Crystal; Symmetry; Case; Theory; Remark; Result
Mo4WAl; No. 12; -; optB88-vdW; -; density of states N(E) averaged over approximately E_F ± 0.4 eV 0.597 states/eV per atom
Ga5Al2PAs6; I-4m2; Te substituting for As (site 2 of 3), 1 in 12; DFT (LDA); doubtful: it includes the strain energy of another functional's geometry; substitution energy 1.12 eV